Computed values

## Ba2ScBiO6 (space group Fm-3m, cubic)
LAK results
volume: 15.2 Å3/atom

## Ga2STe2 (space group Imm2, orthorhombic), +0.75% biaxial strain in the (100) plane
PBEsol results
volume: 28.3 Å3/atom